Calculated properties

According to r²SCAN+rVV10, Zr on the Zn site at the 180° domain boundary on the (21-30) plane in wurtzite ZnO (IDB* wall with one kink per 2.5 unit cells, moving by kink propagation, q = +2, wall area per defect 89 Å²) (remark: not checked against measurements; uncorrected for its images' field, which can attract the wall) has a defect binding energy at the domain wall, where positive values favor binding of 0.265 eV and an absolute value of the defect energy difference between the two domains of 0.002 eV.
According to LDA on r²SCAN+rVV10 geometries, Mg in place of Zn paired with Mg in place of Zn at the 180° domain wall on (21-30) in wurtzite ZnO (an IDB* with a kink every 2½ cells, whose step moves those kinks, charge 0, defect at (0.333, 0.667, 0) and (-0.667, -0.333, 0) of the non-polar parent's cell, one defect per 89 Å² of wall) (remark: not checked against measurements) has a defect binding energy at the domain wall, where positive values favor binding of 0.033 eV and an absolute value of the defect energy difference between the two domains of 0.001 eV.
According to r²SCAN+rVV10, Cr on the Ga site at the 180° domain boundary on the (21-30) plane in wurtzite GaN (IDB* wall with one kink per 2.5 unit cells, moving by kink propagation, q = 0, wall area per defect 87 Å²) (remark: not checked against measurements) has a defect binding energy at the domain wall, where positive values favor binding of 0.285 eV and an absolute value of the defect energy difference between the two domains of 0.002 eV.
According to HSE06 on r²SCAN+rVV10 geometries, Li on the Al site at the 180° domain boundary on the (10-10) plane in wurtzite AlN (zigzag-type IDB*, defect charge state -2, defect coverage of one per 185 Å² of wall) (remark: not checked against measurements; uncorrected for its images' field, which can attract the wall) has a defect binding energy at the domain wall, where positive values favor binding of 0.267 eV and an absolute value of the defect energy difference between the two domains of 0.000 eV.
At the HSE06 on r²SCAN+rVV10 geometries level, Al on the Hf sublattice at the 180° domain boundary on (010) in polar orthorhombic HfO2 (Pca2_1, No. 29) (tetragonal-preserving, in-register wall, -2% biaxial strain normal to the polar direction, q=-1, defect at (0, 0, 0) in non-polar parent coordinates, wall area per defect 52 Å²) (remark: not checked against measurements; the wall slides freely from some places; the wall is held partway through a step, so it depends on the defects' spacing; uncorrected for its images' field, which can attract the wall) shows a defect binding energy at the domain wall, where positive values favor binding of 0.267 eV.
At the PBEsol on r²SCAN+rVV10 geometries level, Mg on the Hf sublattice at the 180° domain boundary on (100) in polar orthorhombic Hf0.5Zr0.5O2 (Pca2_1, No. 29) (tetragonal distortion reversed and polar layers not offset, cation ordering in planes alternating along c, charge -2, defect at fractional (0, 0, 0) of the non-polar parent cell, areal density one defect per 51 Å² of wall) (remark: not checked against measurements; the wall slides freely from some places; uncorrected for its images' field, which can attract the wall) shows a defect binding energy at the domain wall, where positive values favor binding of 0.259 eV.
According to LDA on r²SCAN+rVV10 geometries, La on the Hf sublattice at the 180° domain boundary on (010) in polar orthorhombic HfO2 (Pca2_1, No. 29) (with the tetragonal pattern reversed and the polar layers in register, which is locally Pbca, at -2% biaxial strain across the polar axis, charge -1, defect at (0, 0, 0) of the non-polar parent's cell, one defect per 52 Å² of wall) (remark: not checked against measurements; uncorrected for its images' field, which can attract the wall) has a defect binding energy at the domain wall, where positive values favor binding of 0.067 eV and an absolute value of the defect energy difference between the two domains of 0.000 eV.
According to PBEsol on r²SCAN+rVV10 geometries, Zr on the Al site at the 180° domain boundary on the (21-30) plane in wurtzite AlN (IDB* wall with one kink per 2.5 unit cells, moving by kink propagation, q = +1, wall area per defect 123 Å²) (remark: not checked against measurements; uncorrected for its images' field, which can attract the wall) has a defect binding energy at the domain wall, where positive values favor binding of 0.088 eV and an absolute value of the defect energy difference between the two domains of 0.001 eV.